[DD-RSH-CAM] Al7InN8 in Cm, point defect S(N), chemically ordered alloy, 2a site, 4 Al neighbors, mean bond length 1.94 Å: distance from the S atom to its nearest neighbour, Al (charge +1) = 2.26 Å, displacement of the S atom from the lattice site (charge +1) = 0.07 Å